Calculated properties

Formula, Symmetry, Theory, Formation energy [eV per atom]
TlRbK2Cl4, P2/m, GGA-PBEsol, -1.73